First-principles data

## rock-salt TiC (space group Fm-3m)
GW (G0W0@PBEsol) results
calculated band gap: 0.00 eV